Calculated properties

SiGe (space group F-43m) doped with 3.7×10²⁰ cm⁻³ O occupying 1.56% of the Si sublattice, ordered alloy at its undoped r2SCAN lattice constants, regularly spaced neutral dopants with local 3m symmetry, without spin-orbit effects
functional: LAK on r2SCAN geometries
remark: not checked against measurements; another form is close in energy, and other methods may prefer it
ratio of doped to pristine conduction band velocity where E_F would lie with one electron per dopant, corrected for the array's zone folding: 0.92
spectral weight retained by the unfolded CB at the energy that one electron per dopant would fill it to: 86 %
fraction of conduction-band weight on oxygen at the level one electron per dopant would fill to: 1.0 %
pre-doping CB weight on the replaced atom at E_F for 1 e⁻ per dopant: 0.7 %

AlP (space group F-43m) doped with 7.6×10²⁰ cm⁻³ C occupying 3.12% of the Al sublattice, periodic charge-neutral doping, pristine r2SCAN lattice constants, SOC not included
functional: DFT (r2SCAN)
remark: not checked against measurements
ratio of doped to pristine conduction band velocity where E_F would lie with one electron per dopant, corrected for the array's zone folding: 0.82
spectral weight retained by the unfolded CB at the energy that one electron per dopant would fill it to: 65 %
fraction of conduction-band weight on carbon at the level one electron per dopant would fill to: 9.0 %
pre-doping CB weight on the replaced atom at E_F for 1 e⁻ per dopant: 1.6 %

MgZnO₂ (Pmc2₁) with 6.25% Nb substitution for Zn (1.3×10²¹ cm⁻³), ordered alloy, periodically repeated neutral dopants, lattice constants fixed at the undoped r2SCAN values, no SOC
functional: LAK on r2SCAN geometries
remark: not checked against measurements
zone-folding-corrected Fermi velocity ratio v_F(doped)/v_F(undoped band): 0.97
Bloch spectral weight of the unfolded band at the Fermi level E_F: 94 %
fraction of the band's weight on niobium at the Fermi surface: 3.0 %
pre-doping band weight on the replaced atom at E_F: 2.0 %

CdTe (space group F-43m) doped with 9.0×10²⁰ cm⁻³ I occupying 6.25% of the Te sublattice, regular array of uncharged dopant atoms, r2SCAN+rVV10-optimized cell of the undoped host, spin-orbit effects omitted
functional: TASK on r2SCAN geometries
remark: not checked against measurements
zone-folding-corrected Fermi velocity ratio v_F(doped)/v_F(undoped band): 0.99
Bloch spectral weight of the unfolded band at the Fermi level E_F: 96 %
fraction of the band's weight on iodine at the Fermi surface: 2.5 %
pre-doping band weight on the replaced atom at E_F: 2.7 %

ZnO (P63mc) with P on 6.25% of the Zn sites (2.6×10²¹ cm⁻³), periodic array of neutral dopants, at the undoped r2SCAN lattice, site symmetry m, no spin-orbit coupling
functional: TASK on r2SCAN geometries
remark: not checked against measurements; the mass is rough, as the band is strongly mixed
zone-folding-corrected Fermi velocity ratio v_F(doped)/v_F(undoped band): 0.86

γ-InSe:Si (R3m) with 2% of In replaced by Si (3.4 × 10^20 cm^-3), layered bulk, q = 0 dopants in a periodic supercell, site adjacent to 3 Se and 1 In on the −z side of its layer, cell fixed at the host r2SCAN+rVV10 lattice, dopant site 3m, spin-orbit coupling not included
functional: TASK on r2SCAN+rVV10 geometries
remark: not checked against measurements; another form is close in energy, and other methods may prefer it
zone-folding-corrected Fermi velocity ratio v_F(doped)/v_F(undoped band): 0.94
Bloch spectral weight of the unfolded band at the Fermi level E_F: 87 %
fraction of the band's weight on silicon at the Fermi surface: 3.7 %
pre-doping band weight on the replaced atom at E_F: 1.4 %

AlSb (space group F-43m) doped with 2.7×10²⁰ cm⁻³ Ge occupying 1.56% of the Al sublattice, regular array of uncharged dopant atoms, r2SCAN+rVV10-optimized cell of the undoped host, spin-orbit effects omitted
functional: TASK on r2SCAN geometries
remark: not checked against measurements
ratio of doped to pristine conduction band velocity where E_F would lie with one electron per dopant, corrected for the array's zone folding: 0.99
spectral weight retained by the unfolded CB at the energy that one electron per dopant would fill it to: 94 %
fraction of conduction-band weight on germanium at the level one electron per dopant would fill to: 2.1 %
pre-doping CB weight on the replaced atom at E_F for 1 e⁻ per dopant: 0.6 %

heavily In-doped Si₃Ge (P-4m2) with 3.12% substitution on the Ge sublattice (3.8×10²⁰ cm⁻³), ordered alloy, periodically repeated neutral dopants, lattice constants fixed at the undoped r2SCAN values, no SOC
functional: LAK on r2SCAN geometries
remark: not checked against measurements
zone-folding-corrected Fermi velocity ratio v_F(doped)/v_F(undoped band): 0.90
Bloch spectral weight of the unfolded band at the Fermi level E_F: 72 %
fraction of the band's weight on indium at the Fermi surface: 8.5 %
pre-doping band weight on the replaced atom at E_F: 1.1 %

bulk AlP (F-43m) in which C substitutes for 6.25% of the P (N_C = 1.5×10²¹ cm⁻³), periodic charge-neutral doping, pristine r2SCAN lattice constants, SOC not included
functional: LAK on r2SCAN geometries
remark: not checked against measurements
zone-folding-corrected Fermi velocity ratio v_F(doped)/v_F(undoped band): 0.98
Bloch spectral weight of the unfolded band at the Fermi level E_F: 97 %
fraction of the band's weight on carbon at the Fermi surface: 3.4 %
pre-doping band weight on the replaced atom at E_F: 5.1 %

crystalline InGaZnO₄ (R3m) containing 4.9×10²⁰ cm⁻³ of substitutional Zr on 4% of the In positions, crystal with separate Ga and Zn layers, neutral dopants in a periodic supercell, undoped r2SCAN lattice parameters, without SOC
functional: TASK on r2SCAN geometries
remark: not checked against measurements
zone-folding-corrected Fermi velocity ratio v_F(doped)/v_F(undoped band): 1
Bloch spectral weight of the unfolded band at the Fermi level E_F: 99 %
fraction of the band's weight on zirconium at the Fermi surface: 0.2 %
pre-doping band weight on the replaced atom at E_F: 1.1 %

InSb (space group F-43m) doped with 4.5×10²⁰ cm⁻³ Cd occupying 3.12% of the In sublattice, regular array of uncharged dopant atoms, r2SCAN+rVV10-optimized cell of the undoped host, spin-orbit effects omitted
functional: TASK on r2SCAN geometries
remark: not checked against measurements
zone-folding-corrected Fermi velocity ratio v_F(doped)/v_F(undoped band): 0.99
Bloch spectral weight of the unfolded band at the Fermi level E_F: 96 %
fraction of the band's weight on cadmium at the Fermi surface: 1.5 %
pre-doping band weight on the replaced atom at E_F: 0.6 %

CdTe (space group F-43m) doped with 9.0×10²⁰ cm⁻³ As occupying 6.25% of the Te sublattice, regular array of uncharged dopant atoms, r2SCAN+rVV10-optimized cell of the undoped host, spin-orbit effects omitted
functional: DFT (r2SCAN)
remark: not checked against measurements
zone-folding-corrected Fermi velocity ratio v_F(doped)/v_F(undoped band): 1.01
Bloch spectral weight of the unfolded band at the Fermi level E_F: 81 %
fraction of the band's weight on arsenic at the Fermi surface: 11 %
pre-doping band weight on the replaced atom at E_F: 5.2 %

SiGe (space group F-43m) doped with 3.7×10²⁰ cm⁻³ Tl occupying 1.56% of the Si sublattice, ordered alloy, periodically repeated neutral dopants, lattice constants fixed at the undoped r2SCAN values, no SOC
functional: DFT (r2SCAN)
remark: not checked against measurements
zone-folding-corrected Fermi velocity ratio v_F(doped)/v_F(undoped band): 0.90
Bloch spectral weight of the unfolded band at the Fermi level E_F: 72 %
fraction of the band's weight on thallium at the Fermi surface: 6.7 %
pre-doping band weight on the replaced atom at E_F: 0.6 %

GaP (space group F-43m) doped with 7.7×10²⁰ cm⁻³ Cd occupying 3.12% of the Ga sublattice, periodic charge-neutral doping, pristine r2SCAN lattice constants, SOC not included
functional: DFT (r2SCAN)
remark: not checked against measurements
zone-folding-corrected Fermi velocity ratio v_F(doped)/v_F(undoped band): 0.96
Bloch spectral weight of the unfolded band at the Fermi level E_F: 83 %
fraction of the band's weight on cadmium at the Fermi surface: 4.5 %
pre-doping band weight on the replaced atom at E_F: 0.8 %

InGaZnO4 (R3m) with Se on 1.56% of the O sites (7.7×10²⁰ cm⁻³), crystal with Ga and Zn in separate layers, periodic array of neutral dopants, site beside 1 Ga and 3 Zn, at the undoped r2SCAN lattice, site symmetry 3m, no spin-orbit coupling
functional: DFT (r2SCAN)
remark: not checked against measurements; another form is close in energy, and other methods may prefer it
ratio of doped to pristine conduction band velocity where E_F would lie with one electron per dopant, corrected for the array's zone folding: 1.02
spectral weight retained by the unfolded CB at the energy that one electron per dopant would fill it to: 97 %
fraction of conduction-band weight on selenium at the level one electron per dopant would fill to: 1.3 %
pre-doping CB weight on the replaced atom at E_F for 1 e⁻ per dopant: 0.7 %

heavily Te-doped In₂O₃ (Ia-3) with 3.12% substitution on the In sublattice (9.5×10²⁰ cm⁻³), periodically repeated neutral dopants, site with 6 O neighbors and point symmetry 3, r2SCAN lattice constants of the pristine host, no SOC
functional: TASK on r2SCAN geometries
remark: not checked against measurements; another form is close in energy, and other methods may prefer it
zone-folding-corrected Fermi velocity ratio v_F(doped)/v_F(undoped band): 0.92
Bloch spectral weight of the unfolded band at the Fermi level E_F: 87 %
fraction of the band's weight on tellurium at the Fermi surface: 2.7 %
pre-doping band weight on the replaced atom at E_F: 1.7 %

yttrium-doped R3m InGaZnO₄ with a dopant concentration of 1.4×10²¹ cm⁻³ (11.1% of the gallium sites), crystal with separate Ga and Zn layers, neutral dopants in a periodic supercell, undoped r2SCAN lattice parameters, without SOC
functional: LAK on r2SCAN geometries
remark: not checked against measurements
ratio of doped to pristine conduction band velocity where E_F would lie with one electron per dopant, corrected for the array's zone folding: 1
spectral weight retained by the unfolded CB at the energy that one electron per dopant would fill it to: 95 %
fraction of conduction-band weight on yttrium at the level one electron per dopant would fill to: 1.3 %
pre-doping CB weight on the replaced atom at E_F for 1 e⁻ per dopant: 1.9 %

bulk ZnTe (F-43m) in which Cu substitutes for 6.25% of the Zn (N_Cu = 1.1×10²¹ cm⁻³), regular array of uncharged dopant atoms, r2SCAN+rVV10-optimized cell of the undoped host, spin-orbit effects omitted
functional: TASK on r2SCAN geometries
remark: not checked against measurements; the mass is rough, as the band is strongly mixed
zone-folding-corrected Fermi velocity ratio v_F(doped)/v_F(undoped band): 0.91

γ-InSe (R3m) with As on 3.12% of the Se sites (5.3×10²⁰ cm⁻³), bulk layered crystal, periodic array of neutral dopants, site beside 3 In (in its layer's lower half, along z), at the undoped r2SCAN+rVV10 lattice, site symmetry 3m, no spin-orbit coupling
functional: TASK on r2SCAN+rVV10 geometries
remark: not checked against measurements; another form is close in energy, and other methods may prefer it; the mass is rough, as the band is strongly mixed
zone-folding-corrected Fermi velocity ratio v_F(doped)/v_F(undoped band): 0.98